First-principles data

Task: estimate the G₀W₀@r2SCAN + r2SCAN+rVV10 relaxation energies result for Ni_i in orthorhombic Sb2Se3 in Pnma (remark: a lower state may be missing; less sure for a partly filled d or f shell; not converged with the cell's size; not checked against measurements).
Answer: transition level above valence band (+1/0) 0.72 eV

Task: estimate the PW6B95-D3(BJ)//ωB97X-D3(BJ) result for the gas-phase protolysis TaH3Cp2 + HCOOH → TaH2(HCOO)Cp2 + H2 (remark: the same calculation in ωB97M-V missed its lab check on transition metals' reaction enthalpies).
Answer: reaction enthalpy at 298 K -57.7 kJ/mol

Q: What does HSE06+D3(BJ)//r2SCAN+rVV10 give for a single Pb adatom on monolayer MoTe2 (remark: the same calculation in r2SCAN+rVV10 missed its lab check on metal adatoms)?
A: The adsorption energy from the free atom (negative if bound) is -1.402 eV.

Q: What does HSE06-D3(BJ)//r2SCAN+rVV10 give for the etch step (*Ge)(*GeH)(*Si)SiH + Cl2(g) → (*Ge)(*GeH)SiHCl + *SiCl (Cl2 breaking the Si-Si back bond) on (2×1) Si0.5Ge0.5(100) with one hydrogen atom chemisorbed on each atom of the surface dimers (central Si, starting bonds to H/Si/Ge/Ge = 1.49/2.36/2.40/2.45 Å, dissociation of the 2.36 Å bond, 1.22 nm² per cell) (remark: not checked against measurements; one random arrangement of the alloy)?
A: The reaction energy (from the separated reactants to the product) is -2.23 eV.

Task: estimate the HSE06 ΔSCF on r2SCAN+rVV10 geometries result for a Ta atom (bonded to 5 Cl, and to F of the surface) of intact adsorbed TaCl5 on β-phase Si3N4(0001) with F and NH densities of 6.0 and 6.0 per nm² (surface coverage 0.67 nm⁻²) (remark: not checked against measurements; less sure, as electrons probably drifted into a level that the hole pulls down; less sure for a transition metal in a compound).
Answer: core-level Ta 4f7/2 binding-energy shift (relative to Ta bonded to 5 Cl in gaseous TaCl5) -1.03 eV

Q: What does r2SCAN+rVV10 give for a free-standing (-111) slab of monoclinic (P21/c) ZrO2 with 6 cation layers (with 2 H2O taken up on each face, doped with 1 La for Zr and 1 interstitial H per 44 Å² cell, dopants in the outermost cation layer) (remark: not checked against measurements)?
A: The mean effective coordination number of La is 6.6, the mean bond length of La is 2.421 Å, the mean Bader charge of La is 2.16 e, the shortest distance from La to H is 2.79 Å and the mean change in the bond vectors far from the dopants is 0.01 Å.

Task: estimate the r2SCAN+rVV10//rev-vdW-DF2 result for Ni(CH2CHCH2)2* on Ni/Si-terminated NiSi(111) precovered with 5.2 Cl*/nm² (1.16 nm² surface supercell) (remark: the same calculation in rev-vdW-DF2 missed its lab check on clean surfaces; the layer rearranges into a higher form than its reference, and a lower one may exist; the search may have missed a lower arrangement of the layer; it binds differently on the clean surface).
Answer: change in adsorption energy from the clean surface (positive if weaker) 1.61 eV

Q: What does r2SCAN on HSE06 geometries give for Au_Al in w-AlN (charge 0, spin 1, about C1 symmetry, nucleus: Al with 4 N at 1.87 to 1.89 Å, 3.22 Å from the atom with the most spin) (remark: the isotropic part lacks core polarization)?
A: The isotropic ²⁷Al hyperfine coupling a is -7.31 MHz and the axial ²⁷Al hyperfine coupling b (A∥ = a + 2b) is 0.29 MHz.

Task: estimate the optB86b-vdW on r2SCAN geometries result for Ge migration by the vacancy mechanism in W in Pm-3n (on W's site, paired with a vacancy of W) (remark: the same calculation in r2SCAN missed its lab check on differences between solutes).
Answer: activation energy of diffusion with equilibrium vacancies 5.86 eV and activation energy of diffusion at a fixed vacancy concentration 2.25 eV

Task: estimate the ωB97X-D3(BJ) result for gaseous ZrPh(OMe)3⁺ (doublet, rearranged, cation of: trimethoxo(phenyl)zirconium).
Answer: shortest Zr-C distance 2.782 Å and shortest Zr-O distance 1.890 Å

Q: What does r2SCAN on RPBE geometries give for substitutional Y solute on the Co site at the core of a basal-slip ⟨a⟩ edge dislocation in Co in P6_3/mmc (b = 1/3⟨11-20⟩, line direction ⟨1-100⟩, slip plane (0001), one defect per 8.7 Å of dislocation line) (remark: this method missed its lab check in other metals; this method wrongly puts fcc cobalt below hcp)?
A: The binding energy to the dislocation (positive if they attract) is 1.15 eV.

Q: What does optB88-vdW on rev-vdW-DF2 geometries give for an ordered monolayer of the phosphonic acid C6H7O3P (R-PO(OH)2 → RPO3* + H2, R = phenyl) on Al(111) (clean surface) (3.63 molecules/nm², 1 per cell) (remark: not checked against measurements; a thicker slab binds a little more weakly)?
A: The reaction energy per molecule (from the uncoated surface and the gas, negative if favourable) is -3.85 eV.

Task: estimate the ωB97M-V//ωB97X-D3(BJ) result for the gas-phase oxidative addition Rh(hfac)(CO)2 + HI → RhH(hfac)I(CO)2 (hfac: hexafluoroacetylacetonate) (remark: this method missed its lab check on activation energies).
Answer: activation enthalpy at 298 K (from separated reactants, singlet path) 41.7 kJ/mol

Q: What does rev-vdW-DF2 give for the reaction SiI3CH3* → CH3* + SiI3* on Mo/Si-terminated tetragonal MoSi2(110) (remark: not checked against measurements)?
A: The reaction energy (each species adsorbed separately) is 0.31 eV.

Q: What does r2SCAN+rVV10 give for La/W co-doped tetragonal HfO2 (P42/nmc) with 6.25% La and 3.12% W on the cation sites (zero external stress, random alloy modelled by one Hf29La2WO64 SQS) (remark: the tetragonal cell is distorted, and is tetragonal only on average)?
A: The mean Born effective charge of La is 4.27 e, the mean Born effective charge of Hf is 5.27 e, the mean Born effective charge of W is 6.32 e and the mean Born effective charge of O is -2.62 e.

Q: What does PBEsol ΔSCF on r2SCAN+rVV10 geometries give for a C atom (in C9H24N3Zr; bonded to 3 H and N; one of 3 alike) of the adsorbed product of the step O-H* + Zr(NEtMe)4 → O-Zr(NEtMe)3* + HNEtMe on hydroxyl-terminated α-Al2O3(0001) at a bridging OH coverage of 15.3 nm⁻² (surface coverage 0.73 nm⁻²) (remark: not checked against measurements; the product may have lower forms)?
A: The core-level C 1s binding-energy shift (relative to C bonded to 3 H and N in gaseous Zr(NEtMe)4, a mean over 4 such atoms) is -1.41 eV.

Task: estimate the r2SCAN+rVV10 result for the etch step (*Ge)(*GeH)GeCl2 → the surface without it + GeCl2(g) (GeCl2 leaving; once the site has reacted with 1 HCl) on H-terminated Ge(110) (one H per surface Ge atom) (1.36 nm² supercell) (remark: its k-points omit Γ, so the gap may be too wide).
Answer: lowest unoccupied level of the slab (after the step, with any gaseous product gone, relative to vacuum) -3.61 eV

Q: What does LAK ΔSCF on r2SCAN geometries give for an O atom (of a hydroxyl; neighbours Ga at 1.89 Å (which has 4 O), Zn at 2.01 Å (4 O), Zn at 2.25 Å (4 O); H at 1.011 Å; 1.01 Å from the defect) at interstitial H (charge +1; as a hydroxyl; nearest metals Ga at 2.3 Å, Zn at 2.4 Å, Zn at 2.5 Å, Ga at 2.7 Å and Ga at 2.8 Å) in amorphous Ga-Zn oxide (Ga:Zn = 1:1) (remark: a learned potential made the glass; without the cell's charged background, about 0.2 eV higher per unit of positive charge)?
A: The core-level O 1s binding-energy shift (relative to its element's mean in the defect-free film) is 1.61 eV.

Task: estimate the r2SCAN on r2SCAN+rVV10 geometries result for a surface In atom (bonded to 5 O, and to S of the adsorbate; 0.8 Å below the adsorbate-free surface's top heavy atom; one of 2 alike) beside reacted H2S (split into SH (on In) and H (on O)) on C-type (bixbyite) In2O3(111) without adsorbates (surface coverage 0.56 nm⁻²) (remark: other products may be lower).
Answer: Bader charge of In (ground state) 1.86 e and Bader charge of In (with the core hole, counting its charge) 2.26 e

Q: What does rev-vdW-DF2 give for SiI2N(C(CH3)(NCH(CH3)2))(CH(CH3)2)* → SiIN(C(CH3)(NCH(CH3)2))(CH(CH3)2)* + I* on the Co/Si-terminated CoSi(100) surface (remark: this method missed its lab check; close to its periodic image, so may depend on the cell's size)?
A: The activation barrier from the adsorbed reactant is 0.16 eV.

Q: What does HSE06 on r2SCAN geometries give for an In atom (neighbours O at 2.08, 2.19, 2.19, 2.21, 2.27 and 2.47 Å; nearest metal Ga at 3.12 Å; 3.1 Å from the defect) at interstitial H (charge +1; as a hydroxyl; nearest metals Ga at 2.4 Å, In at 2.6 Å, In at 2.7 Å, In at 2.9 Å and Ga at 3.1 Å) in amorphous In-Ga oxide (In:Ga = 1:2) (remark: such values missed their lab check, which had only other elements; a learned potential made the glass; the sign means little, as η is near 1)?
A: The quadrupole coupling C_Q of ¹¹⁵In is -230 MHz and the field-gradient asymmetry η is 0.98.

Task: estimate the optB86b-vdW on r2SCAN geometries result for Sb_Ni in Al1 Ni1 in Pm-3m (remark: not checked against measurements; may not be converged with the cell's size).
Answer: solution energy (against bulk Sb and bulk Ni) 4.04 eV

Task: estimate the HISS result for an O atom in an interstitial position near the boundary between orthorhombic Hf0.5Zr0.5O2(100) and amorphous SiO2 (0.4 Å into the orthorhombic Hf0.5Zr0.5O2 from interface 1, bonded to 1 Hf + 2 O at charge +2, bonded to 1 Hf + 1 Si + 1 Zr at charge -2) (remark: one site in one model; shallow levels aren't counted; the defect moves or rebonds away from this site; its depth differs with its charge).
Answer: stable charge with the Fermi level at the VBM of orthorhombic Hf0.5Zr0.5O2 2 e and stable charge with the Fermi level at the CBM of orthorhombic Hf0.5Zr0.5O2 -2 e

Q: What does r²SCAN give for a Ca_Y-Ca_Y pair in C-type Y2O3 (lowest-energy configuration for each charge state) (remark: not checked against measurements)?
A: The relaxation volume (charge 0) is 7.0 Å³, the slope of the formation energy with tensile biaxial strain in the (001) plane (charge 0, minimum over orientations) is -183 meV/%, the slope of the formation energy with tensile biaxial strain in the (001) plane (charge 0, maximum over orientations) is -1 meV/%, the slope of the formation energy with tensile strain under uniaxial stress along [110] (charge 0, minimum over orientations) is -87 meV/% and the slope of the formation energy with tensile strain under uniaxial stress along [110] (charge 0, maximum over orientations) is 29 meV/%.

Task: estimate the B2GP-PLYP-D3(BJ)//ωB97X-D3(BJ) result for gaseous CuCl(PF3) (name: chloro(trifluorophosphine)copper) (remark: not checked against measurements; this method's vertical and adiabatic electronic energies are in an impossible order, so at least one is poor).
Answer: vertical ionization energy 10.18 eV

Q: What does r²SCAN give for a Ga atom (neighbours O at 1.82, 1.84, 1.85 and 1.85 Å; nearest metal In at 3.03 Å; 4.74 Å from the defect) at an O vacancy with one H 2.3 Å away (charge 0; as H on metal; the missing O was bonded to 1 Ga and 2 Zn; the metals nearest to the vacant site are Ga at 1.6 Å, Zn at 2.0 Å, Zn at 2.7 Å, Ga at 3.0 Å and Ga at 3.7 Å) in amorphous InGaZnO4 of low density (5.53 g/cm³) (remark: not checked against measurements; a learned potential made the glass; the structure isn't a minimum in HSE06; it may ionize in a larger cell; this method's Ga and In couplings were 30 to 70% too small in two measured radicals; the isotropic part lacks core polarization; this form is never the stable one in HSE06)?
A: The isotropic ⁶⁹Ga hyperfine coupling is 57.6 MHz, the principal ⁶⁹Ga hyperfine value (smallest in size) is 55.8 MHz, the principal ⁶⁹Ga hyperfine value (middle in size) is 55.9 MHz and the principal ⁶⁹Ga hyperfine value (largest in size) is 61.2 MHz.

Q: What does harmonic transition-state theory on optB88-vdW//rev-vdW-DF2 give for the reaction AlH3(N(CH3)3)* → AlH2(N(CH3)3)* + H* on Al-terminated RuAl(100) precovered with 5.6 Cl per nm² (1.07 nm² surface supercell) (remark: the same calculation in rev-vdW-DF2 missed its lab check on clean surfaces' barriers; the search may have missed a lower arrangement of the layer; any barrier to entering the layer is left out; may be too fast, as any rise to the separated fragments isn't counted)?
A: The log10 of the reaction probability per collision from the gas (300 °C, if the layer doesn't block it) is 0.0.

Task: estimate the r²SCAN result for monoclinic HfO2 (P21/c) with compensating vacancies on 1.56% of the O sites and 6.25 cat.% La successively filling adjacent cation planes perpendicular to the b axis of the polar phase (no applied stress or strain, modeled with a Hf30La2O63 cell) (remark: not checked against measurements).
Answer: shortest edge of the pseudocubic cell 5.141 Å, middle edge of the pseudocubic cell 5.218 Å and longest edge of the pseudocubic cell 5.308 Å

Task: estimate the r²SCAN result for a Zn atom (bonded to 5 O; 3.94 Å from the defect) at an O vacancy (charge 0; the missing O was bonded to 1 Ga and 2 Zn; nearest metals Ga at 1.5 Å, Zn at 1.7 Å, Zn at 2.2 Å, Zn at 3.1 Å and Zn at 3.2 Å) in amorphous oxide with a metal composition of In:Ga:Zn = 1:1:4 (remark: not checked against measurements; a learned potential made the glass; with the core hole its sign may differ).
Answer: initial-state Zn 1s binding-energy shift (relative to its element's mean in the defect-free film) 0.22 eV and initial-state Zn 1s binding-energy shift (relative to the same atom without the defect) 0.08 eV

Task: estimate the LAK on r2SCAN geometries result for an O atom (neighbours Ga at 1.98 Å (which has 6 O), Ga at 1.99 Å (4 O), In at 2.12 Å (4 O), In at 2.20 Å (5 O); 2.56 Å from the defect) at an O vacancy holding one H (charge 0; as H on metal; the missing O was bonded to 1 In and 2 Ga; nearest metals Ga at 1.7 Å, Ga at 2.1 Å, In at 3.0 Å, Ga at 3.2 Å and Ga at 3.3 Å) in amorphous oxide with a metal composition of In:Ga:Zn = 1:4:1 (remark: a learned potential made the glass; it may ionize in a larger cell; this form is never the stable one in HSE06).
Answer: net s spin on the atom (in its PAW sphere) 0.011 electrons and net p spin on the atom (in its PAW sphere) 0.069 electrons

Q: What does ωB97X-D3(BJ) give for gaseous Mg(EtCp)(NH2)⁻ (doublet, anion of: amido(ethylcyclopentadienyl)magnesium) (remark: the ion is at best metastable)?
A: The zero-point energy is 4.447 eV.

Task: estimate the LDA on r2SCAN+rVV10 geometries result for a shorted capacitor of tetragonal (P4mm) PbTiO3 (001) between Cr(001) electrodes (16 cation planes thick, ending in TiO2 below and PbO above, bcc Cr strained to fit the film, abrupt single-domain model, at the top electrode) (remark: the same calculation in r2SCAN+rVV10 missed its lab check; carriers spilled into the film in r2SCAN+rVV10, so barriers and fields reflect a pinned band edge, not the interface; sensitive to the k-mesh; includes any change in the interface's bonding).
Answer: change in the electron barrier on polarization switching (pointing away from the electrode minus toward it) 0.02 eV